DFT results

- hydroxylated α-cristobalite SiO2(101) (single silanols, 4.9 OH/nm²), band of the rock of CH3 bonded to N (the 3rd highest in wavenumber of 3 such; 3 modes per cell) at the reacting site after the step O-Mo(NMe2)3* → O-MoH(NMe2)2* + MeN=CH2 (earlier: Mo(NMe2)4 binds at O-H and loses NMe2 as HNMe2), cell area 1.6 nm²: r²SCAN+rVV10 (remark: not checked against measurements; the product may have lower forms) IIR per cell (E ⊥ surface) 7.6 km/mol